Calculated properties

## GaRbSi2O6 in C222_1
DFT (r2SCAN) results
energy relative to the most stable decomposition products: 15 meV per atom

## MgCdGeSe4 in Pnma
DFT (r2SCAN) results
energy relative to the most stable decomposition products: 27 meV per atom

## Sr2SnB6S12 in Cc
DFT (r2SCAN) results
energy relative to the most stable decomposition products: 24 meV per atom

## NaLiZnBr4 in Pna21
r²SCAN+rVV10 results
energy relative to the most stable decomposition products: 38 meV per atom

## InNO2Cl2 in C2/c
rev-vdW-DF2 results
energy relative to the most stable decomposition products: 91 meV per atom

## PtCaSi in I4_1md
DFT (r2SCAN) results
energy relative to the most stable decomposition products: 22 meV per atom
DOS(EF): 0.40 per eV per atom

## AcInSb2 in Cmcm
DFT (r2SCAN) results
energy relative to the most stable decomposition products: 63 meV per atom
DOS(EF): 0.24 per eV per atom

## CuPd2LiH in P4/mmm
DFT (r2SCAN) results
energy relative to the most stable decomposition products: 25 meV per atom
DOS(EF): 0.24 per eV per atom

## TiUK2O6 in C2/m
DFT (r2SCAN) results
energy relative to the most stable decomposition products: 12 meV per atom

## AgNbO3 in Pmc21
DFT (r2SCAN) results
energy relative to the most stable decomposition products: 16 meV per atom

## TaScMg2O6 in R3
r²SCAN+rVV10 results
energy relative to the most stable decomposition products: 14 meV per atom

## LuLi3As2 in P-3m1
DFT (r2SCAN) results
energy relative to the most stable decomposition products: 4 meV per atom

## SnLaNaSe4 in Ama2
r²SCAN+rVV10 results
energy relative to the most stable decomposition products: 27 meV per atom

## MoTa2H2 in Imm2
DFT (r2SCAN) results
energy relative to the most stable decomposition products: 34 meV per atom
DOS(EF): 0.26 per eV per atom

## Pd2LiH2 in P-3m1
DFT (r2SCAN) results
energy relative to the most stable decomposition products: 10 meV per atom
DOS(EF): 0.20 per eV per atom

## Ir2Y in P6_3/mmc
DFT (r2SCAN) results
energy relative to the most stable decomposition products: -151 meV per atom
DOS(EF): 0.23 per eV per atom

## Pd5HoGe in P4/mmm
DFT (r2SCAN) results
energy relative to the most stable decomposition products: -26 meV per atom
DOS(EF): 0.15 per eV per atom

## NbSiS4 in C2/m
DFT (r2SCAN) results
energy relative to the most stable decomposition products: 92 meV per atom
DOS(EF): 0.19 per eV per atom

## SrPb3Ti4O12 in I4mm
hybrid DFT (HSE06) results
energy relative to the most stable decomposition products: 4 meV per atom

## GaCaCl3 in R-3
vdW-DF3-opt2 results
energy relative to the most stable decomposition products: 34 meV per atom

## WSnO4 in P2_1/c
DFT (r2SCAN) results
energy relative to the most stable decomposition products: 26 meV per atom

## SrI2 in Pnma
r²SCAN+rVV10 results
energy relative to the most stable decomposition products: 22 meV per atom

## HfKSeS in P2_1/m
r²SCAN+rVV10 results
energy relative to the most stable decomposition products: 45 meV per atom
DOS(EF): 0.35 per eV per atom

## MgZnGa in Pnma
DFT (r2SCAN) results
energy relative to the most stable decomposition products: 25 meV per atom
DOS(EF): 0.25 per eV per atom